DFT results

Within LDA, monoclinic Y$_{3}$Ga$_{2}$SiGe (Cm, monoclinic) is found to have a V/N of 20.6 Å3/atom. Within PET-OMat-S (machine-learned potential), tetragonal Rb$_{3}$RhO$_{4}$ (I4/mmm, tetragonal) (-2% axial strain in the [100] direction) is found to have a V/N of 20.8 Å3/atom. Cu6TiWSe8 (F-43m) was studied in PET-OMAD-S (machine-learned potential), where its V/N equals 21.1 Å3/atom. rhombohedral Cu$_{2}$NbVO$_{6}$ (R3, rhombohedral) (-3% axial strain in the [0001] direction) was studied in HSE06, where its V/N equals 10.7 Å3/atom. Within r²SCAN+D3(BJ)-ATM, 4H-germanium carbide (-3% axial strain in the [0001] direction) is found to have a V/N of 11.5 Å3/atom. Within r2SCAN, CuGeSiP3 (Cm) (Cm order with 57% unlike pairs) is found to have a V/N of 18.5 Å3/atom. Within PBEsol, LaTaN2O (Fmmm) (-3% uniaxial strain along [100]) is found to have a V/N of 12.7 Å3/atom. Within r2SCAN, hexagonal RuAl$_{3}$ (P6$_{3}$/mmc, hexagonal) is found to have a V/N of 15.2 Å3/atom. YGaSnSi (P4/mmm) was studied in HISS, where its V/N equals 20.9 Å3/atom. Sr4GeSeBr2 (P2/m) was studied in r2SCAN, where its V/N equals 33.8 Å3/atom. Within r2SCAN, trigonal Mg$_{4}$Hg$_{2}$STe$_{5}$ (P3m1, trigonal) (at 3 GPa) is found to have a V/N of 24.6 Å3/atom. Within r2SCAN, tetragonal Hf$_{4}$NbN$_{4}$ (I4/m, tetragonal) (at 20 GPa) is found to have a V/N of 11.7 Å3/atom.